Compound & Space group & Method & Remark & Energy of mixing from HfPt and VPt in the P4/nmm structure [meV/atom] \\
\hline
Hf3VPt4 & I4mm & OFR2 & doubtful: the cell and its end members may not have kept one structure & 40.29 \\